DFT results

When PbRuO4 in P-421m, tetragonal (biaxial ε_∥ = -2%, (100) plane) is calculated with MACE-MPA-0 (machine-learned potential), the elastic strain energy is 5.380 meV per atom and the avg. in-plane stress (+ = tension) is -3.333 GPa. When Ge2ZrNbO6 in Pmm2, orthorhombic is calculated with LDA (remark: doubtful: it includes the strain energy of another functional's geometry), the formation energy from the elements is -2.38 eV atom⁻¹. When TaNbN2 in P-3m1, trigonal (biaxial ε_∥ = -2.4%, (0001) plane) is calculated with PBE, the V/N is 10.4 Å3/atom. We ran MACE-MPA-0 (machine-learned potential) on RuNbN in P3m1 (remark: doubtful: it relaxed to a cell whose proportions differ from the given one's by over 8%) and found that its Hill-averaged shear modulus G_H is 38.72 GPa, its Hill-averaged Young's modulus is 109.5 GPa, its C11 is 234.2 GPa, its C12 is 189.9 GPa, its C13 is 183.9 GPa and its C33 is 355.2 GPa. We ran PBEsol on CuZn2CdO4 in Pm and found that its crystal density is 6.057 g cm⁻³, its mean nearest-neighbour distance is 1.984 Å, its a-axis lattice constant is 5.306 Å, its b is 3.287 Å, its unit-cell edge length c is 5.827 Å and its β (conventional cell) is 90.22 deg. We ran PBE on KCo2Hg9 in P6/mmm, hexagonal (uniaxially strained by -1% along [1-100]) and found that its a-axis lattice constant is 9.036 Å, its unit-cell edge length c is 4.232 Å, its crystal density is 10.80 g cm⁻³, its mean nearest-neighbour distance is 2.870 Å, its shortest Co–X distance (X in the first shell) is 2.617 Å and its maximum distance from Co to its first-shell neighbors is 2.932 Å. When GeSiO4 in Fmmm, orthorhombic (at 16 GPa) is calculated with r2SCAN, the maximum distance from O to its first-shell neighbors is 1.672 Å and the volumetric strain is -11.20 %. We ran GFN1-xTB (tight binding) on HfZrTi2Se8 in Pmm2 (+1.8% shear strain between [100] and [010]) (remark: doubtful: it relaxed to a cell whose proportions differ from the given one's by over 8%) and found that its elastic strain energy is 0.537 meV per atom and its shear stress component is 0.398 GPa.